LAK + Landauer transport run on interstitial carbon at the asymmetric Σ27 grain boundary (1 -4 1)/(-11 -4 5) in body-centred cubic molybdenum (35.4° misorientation), number 28 of 67 candidate sites, most stable first, ranked by a machine-learned force field, solute areal density 0.79 nm⁻² (remark: the same calculation in r2SCAN missed its lab check on pure metals' clean boundaries) finished: specific resistance added to the clean boundary's = 0.015 fΩ m², specific resistance = 1.01 fΩ m², mean electron reflection probability (incident from the (1 -4 1) grain) = 54.7 %, mean electron reflection probability (incident from the (-11 -4 5) grain) = 53.9 %, Landauer conductance per area = 0.5370 ×10¹⁵ S/m²